Calculations on the Al-terminated NiAl(100) slab with one H atom substituted for Al in its uppermost atomic plane (H in a side position in the vacancy, including vacancy formation) with rev-vdW-DF2 (remark: this method missed its lab check on pure metals; metastable, as the impurity lies lower away from the site) yield a segregation energy E_seg with respect to the same type of site at a depth of 5.7 Å (negative if this site is favoured) of -1.82 eV.
With BEEF-vdW on rescaled rev-vdW-DF2 geometries, we obtain for Co in place of one Ru atom 0.7 Å below the Ru(10-10) surface (remark: the same calculation in rev-vdW-DF2 missed its lab check on pure metals; its moment differs between functionals, so its structure may too; reference state: its moment differs between functionals, so its structure may too; reference state: a lower magnetic state may have been missed) a segregation energy E_seg with respect to the same type of site at a depth of 4.6 Å (negative if this site is favoured) of -0.24 eV.
Calculations on V on Pt's site at the coherent twin boundary on (111) in Pt (Fm-3m) with RPBE on r²SCAN geometries (remark: not checked against measurements; the reference site may not be converged; this method finds another magnetic state) yield an E_seg at the site nearest the fault plane, negative for binding of -0.018 eV and a minimum segregation energy among sites near the fault, negative if attractive of -0.028 eV.
Calculations on O on S's site at the I2 stacking fault on (0001) in CdS (P63mc) (charge 0) with PBEsol on r²SCAN geometries (remark: not checked against measurements) yield an E_seg at the site nearest the fault plane, negative for binding of 0.024 eV and a minimum segregation energy among sites near the fault, negative if attractive of -0.001 eV.
With r2SCAN, we obtain for interstitial Li at the single Shockley stacking fault (4,2) on (0001) in SiC (P63mc) (6H polytype, Zhdanov numbers counted towards the Si face, charge +1) (remark: not checked against measurements) a ΔE_seg, lowest-energy site close to the fault middle, measured from the energetically favoured side of the polar fault, negative when bound of 0.000 eV.
With r²SCAN (VASP), we obtain for C substituting for Ga at the (111) coherent twin boundary in gallium(III) phosphide (F-43m) (rotation-type twin, total supercell charge +1) (remark: not checked against measurements; uncertain by about 0.005 eV from the potential step across the fault) a dopant segregation energy at the site closest to the fault plane, taken from the side of the polar fault with the lower dopant energy, negative values meaning segregation is favored of 0.049 eV and a dopant segregation energy at the most favorable site near the fault, taken from the side of the polar fault with the lower dopant energy, negative values meaning segregation is favored of -0.032 eV.
Calculations on Zr_Si in RhSi(011) (MnP type, Si termination, depth 2.6 Å) (indexed with b < a < c) with r²SCAN+rVV10 on rescaled rev-vdW-DF2 geometries (remark: the same calculation in rev-vdW-DF2 missed its lab check on pure metals; reference state: a whole plane shifted sideways, so it may depend on the slab's size) yield a segregation energy E_seg with respect to the same type of site at a depth of 4.2 Å (negative if this site is favoured) of -1.00 eV.
Calculations on W replacing Hf at the metal-centered coherent twin boundary (cations on the twin plane), (111), in hafnium mononitride (Fm-3m) with RPBE on r²SCAN geometries (remark: not checked against measurements; the reference site may not be converged) yield an E_seg at the site nearest the fault plane, negative for binding of 0.193 eV and a minimum segregation energy among sites near the fault, negative if attractive of 0.014 eV.
Calculations on Te_N at the (111) intrinsic stacking fault in aluminium nitride (F-43m) (in the q = +1 charge state) with HSE06 on r²SCAN geometries (VASP) (remark: not checked against measurements; uncertain by about 0.02 eV from the potential step across the fault) yield a dopant segregation energy at the site closest to the fault plane, taken from the side of the polar fault with the lower dopant energy, negative values meaning segregation is favored of 0.621 eV and a dopant segregation energy at the most favorable site near the fault, taken from the side of the polar fault with the lower dopant energy, negative values meaning segregation is favored of -0.246 eV.
Calculations on In on Zn's site at the intrinsic stacking fault on (111) in ZnS (F-43m) (charge +1) with r2SCAN (remark: not checked against measurements) yield a dopant segregation energy at the site closest to the fault plane, taken from the side of the polar fault with the lower dopant energy, negative values meaning segregation is favored of -0.013 eV.
Calculations on Ta in place of one Co atom in the top plane of the Co/Si-terminated CoSi2(110) surface with BEEF-vdW on rescaled rev-vdW-DF2 geometries (remark: the same calculation in rev-vdW-DF2 missed its lab check on pure metals; reference state: metastable, as the impurity lies lower away from the site) yield a segregation energy E_seg with respect to the same type of site at a depth of 3.8 Å (negative if this site is favoured) of -0.90 eV.
With rev-vdW-DF2, we obtain for Rh in place of one Si atom 3.0 Å below the Co/Si-terminated CoSi(100) surface (remark: this method missed its lab check on pure metals) a segregation energy E_seg with respect to the same type of site at a depth of 4.4 Å (negative if this site is favoured) of -0.07 eV.
Calculations on substitutional Mn solute on the Re site at the (0001) deformation fault (I2) in rhenium (P6_3/mmc) with r2SCAN (remark: not checked against measurements) yield an E_seg at the site nearest the fault plane, negative for binding of -0.124 eV.
With BEEF-vdW on rescaled rev-vdW-DF2 geometries, we obtain for Si in place of one N atom in the top plane of the TiN(100) surface (Si relaxes off the site) (remark: the same calculation in rev-vdW-DF2 missed its lab check on pure metals; reference state: run without spin, though it may be magnetic) a segregation energy E_seg with respect to the same type of site at a depth of 4.3 Å (negative if this site is favoured) of -3.99 eV.
Calculations on Si substituting for Ru at the unstable stacking fault for [001] slip on the (110) plane of ruthenium monoaluminide (Pm-3m) with RPBE on r²SCAN geometries (remark: not checked against measurements; the straight path's top, though a path that relaxes sideways is lower) yield an E_seg at the site nearest the fault plane, negative for binding of -0.072 eV and a segregation energy on the site near the fault that is lowest in r2SCAN but not in this method, negative if bound of -0.015 eV.
Calculations on As_Ti defect at a depth of 1.3 Å in Si-terminated C49-TiSi2(021) (axes a < c < b, As relaxes off the site) with rev-vdW-DF2 (remark: this method missed its lab check on pure metals; the real surface would probably be partly covered by its own adatoms; metastable, as the impurity lies lower away from the site; reference state: metastable, as a structure with a displaced host atom lies lower) yield a segregation energy E_seg with respect to the same type of site at a depth of 4.5 Å (negative if this site is favoured) of -1.98 eV.